First-principles data

When a freestanding polar orthorhombic (Pmn2_1) HfO2 (010) slab with 4 cation layers (indexed on a 3.4 × 5.1 × 3.8 Å cell, bare) is calculated with one-shot HSE06 on r2SCAN+rVV10 orbitals and geometries (remark: this method missed its lab check; the k-mesh can miss a band edge), the average bulk-referenced IP of the two surfaces is 9.17 eV.
When a freestanding (110)-oriented monoclinic Hf0.5Zr0.5O2 (P21/c) thin film with a thickness of 4 cation layers (Hf and Zr in alternate planes, bare) is calculated with HSE06 on r2SCAN+rVV10 geometries (remark: this method missed its lab check; the k-mesh can miss a band edge), the average bulk-referenced IP of the two surfaces is 6.87 eV.
We ran r2SCAN+rVV10 on an isolated slab with 8 metal-atom layers built from bulk P42/nmc ZrO2 in the (112) orientation (indexed on a 3.6 × 3.6 × 5.2 Å cell, with 3 × (O added as a peroxide) on each face per 37 Å² cell) (remark: not checked against measurements; the k-mesh can miss a band edge) and found that its two-surface average ionization energy (IE) is 7.23 eV, its depth of the conduction band minimum below the vacuum level, averaged over both faces is 4.24 eV and its calculated VBM–CBM gap (counting any surface states) is 3.00 eV.
When free-standing wz-AlN(10-10) (bulk space group P6_3mc, thickness of 6 cation layers) (in-plane lattice relaxed, with areas as cut, bare) is calculated with HSE06 on r2SCAN+rVV10 geometries (remark: this method missed its lab check; the k-mesh can miss a band edge), the average bulk-referenced IP of the two surfaces is 6.70 eV.